DFT results

crystal & symmetry & case & functional & result \\
\hline
HfSiC$_{2}$ & No. 25 & - & PBEsol & density of electronic states g(E) within roughly 0.2 eV on either side of the Fermi level 0.374 states/eV per atom; average v$_{F}$ 5.920 10⁵ m/s \\
HfNi$_{4}$S$_{4}$ & No. 121 & -0.5% biaxial strain in the (110) plane & PBEsol & density of electronic states g(E) within roughly 0.2 eV on either side of the Fermi level 0.808 states/eV per atom; ΔE vs. the undeformed cell 0.361 meV atom⁻¹; half-trace of the in-plane stress tensor (compression negative) -0.733 GPa \\
La$_{2}$Ru$_{2}$CPb$_{2}$ & No. 12 & at 1 GPa & r²SCAN & density of electronic states g(E) within roughly 0.2 eV on either side of the Fermi level 0.514 states/eV per atom \\
η-AuSn$_{4}$ & No. 68 & +3.6% shear strain between [001] and [100] & revTPSS & density of electronic states g(E) within roughly 0.2 eV on either side of the Fermi level 0.448 states/eV per atom \\
Nb$_{2}$Co & No. 164 & - & PBEsol & density of electronic states g(E) within roughly 0.2 eV on either side of the Fermi level 0.898 states/eV per atom; spin polarization ratio near the Fermi energy 30.04 %; maximum site-projected spin moment 0.962 μ_B; MCA energy (positive for easy-axis anisotropy) 0.021 meV atom⁻¹; magnetocrystalline anisotropy energy per unit volume (positive values favor an easy axis) 0.228 MJ/m³; atomic orbital magnetic moment (most magnetic element) 0.051 μ_B \\
BiFe$_{2}$AlO$_{6}$ & No. 123 & - & r²SCAN & density of electronic states g(E) within roughly 0.2 eV on either side of the Fermi level 0.298 states/eV per atom; spin polarization ratio near the Fermi energy -19.75 %; maximum site-projected spin moment 3.396 μ_B \\
ScNi$_{4}$Li & No. 216 & - & PBEsol+SOC & density of electronic states g(E) within roughly 0.2 eV on either side of the Fermi level 0.896 states/eV per atom \\
NbMo$_{3}$CN$_{3}$ & No. 156 & +1.6% biaxial strain in the (0001) plane & LDA & density of electronic states g(E) within roughly 0.2 eV on either side of the Fermi level 0.361 states/eV per atom \\
NaErTe$_{2}$ & No. 166 & - & TASK & density of electronic states g(E) within roughly 0.2 eV on either side of the Fermi level 1.218 states/eV per atom; average v$_{F}$ 0.806 10⁵ m/s; spin polarization ratio near the Fermi energy -84.91 %; maximum site-projected spin moment 2.670 μ_B \\
NbMn$_{2}$Te$_{6}$ & No. 12 & - & PBEsol+SOC & density of electronic states g(E) within roughly 0.2 eV on either side of the Fermi level 0.520 states/eV per atom; maximum site-projected spin moment 2.657 μ_B; largest orbital moment magnitude on any atom 0.065 μ_B \\
WGeO4 & P4/mmm & at 12 GPa & r²SCAN & density of electronic states g(E) within roughly 0.2 eV on either side of the Fermi level 0.514 states/eV per atom \\
TiMo$_{2}$Se$_{6}$ & No. 156 & +3.6% shear strain between [1-100] and [11-20] & HSE06+D3(BJ) & density of electronic states g(E) within roughly 0.2 eV on either side of the Fermi level 0.055 states/eV per atom \\